| compound | space group | case | method | Sn Mössbauer shift δ (w.r.t. CaSnO₃ or SnO₂) [mm/s] | Sn quadrupole splitting [mm/s] | Sn-site V_zz [×10²¹ V/m²] | η_Q(Sn) |
|---|---|---|---|---|---|---|---|
| TlAgSnS₃ | Pnma | 119Sn nuclear gamma resonance (NGR) spectrum | r2SCAN | 1.22 | 0.55 | -6.42 | 0.40 |
| Rh₂SnBi | Pmc2₁ | 119Sn nuclear gamma resonance (NGR) spectrum | r2SCAN | 1.79 | -1.02 | 11.6 | 0.57 |
| Ti₄Nb₃Sn | P4/mmm | 119Sn nuclear gamma resonance (NGR) spectrum | r2SCAN | 1.45 | -0.07 | 0.88 | 0.00 |
| BeSn₂F₆ | C2/c | 119Sn nuclear gamma resonance (NGR) spectrum | r2SCAN+rVV10 | 3.64 | 1.90 | -22.9 | 0.08 |
| SnSi₂S₆ | C2/c | 119Sn nuclear gamma resonance (NGR) spectrum | r2SCAN | 1.43 | 0.37 | -4.38 | 0.23 |
| La5Pd2Sn | I4/mcm | 119Sn Mössbauer spectrum | r2SCAN | 1.81 | 0.29 | -3.53 | 0.00 |
| ordered CaRuSn₀.₅Si₀.₅ | P4mm | 119Sn nuclear gamma resonance (NGR) spectrum | r2SCAN | 1.67 | 0.35 | -4.27 | 0.00 |
| orthorhombic SrSnO3 | Pnma | 119Sn Mössbauer spectrum | r2SCAN | 0.04 | -0.06 | 0.74 | 0.07 |
| Ba3SnO | Imma | 119Sn Mössbauer spectrum | r2SCAN+rVV10 | 1.83 | 0.01 | -0.124 | 0.76 |
| Mn₅Sn(PO₄)₆ | P1 | 119Sn nuclear gamma resonance (NGR) spectrum | r2SCAN | -0.23 | 0.21 | -2.22 | 0.88 |
| Rh₃PtSn | P1̄ | 119Sn nuclear gamma resonance (NGR) spectrum | r2SCAN | 1.35 | 0.59 | 6.24 | 0.98 |
| FePtSnO₆ | P4₂nm | 119Sn nuclear gamma resonance (NGR) spectrum | r2SCAN | 0.23 | -0.62 | 7.54 | 0.04 |
| Ba₂SnF₈ | C2/m | 119Sn nuclear gamma resonance (NGR) spectrum | r2SCAN | -0.29 | 0.63 | -7.37 | 0.44 |
| LaAgSn | Pnma | 119Sn nuclear gamma resonance (NGR) spectrum | r2SCAN | 1.77 | -0.56 | 5.89 | 0.97 |
| Bi₃SnS₆ | P2₁/m | 119Sn nuclear gamma resonance (NGR) spectrum | r2SCAN+rVV10 | 2.59 | -0.28 | 3.28 | 0.45 |
| TaPt₉Sn₂ | P4/mmm | 119Sn nuclear gamma resonance (NGR) spectrum | r2SCAN | 1.37 | -0.11 | 1.31 | 0.00 |